Computed values

We ran r2SCAN+SOC on ZrTiCu in P4/nmm and found that its formation energy is -0.12 eV per atom. We ran SevenNet-l3i5 (machine-learned potential) on MgYPdRh in F-43m and found that its formation energy is -0.76 eV per atom. When trigonal GaB2N2Sb in P3m1 is calculated with r2SCAN+rVV10, the formation energy is 0.09 eV per atom. When NbZn2Al3 in P4/mmm is calculated with HSE (remark: doubtful: it includes the strain energy of another functional's geometry), the formation energy is -0.09 eV per atom.